{"formula": "tetragonal Mg4Au3Ga", "sg": "P4/mmm, No. 123", "case": "neutral Mg vacancy (8-fold site), 32-atom cell", "xc": "r2SCAN", "remark": "doubtful", "D(E) averaged from about 0.4 eV below to about 0.4 eV above EF [states/eV per atom]": 0.271}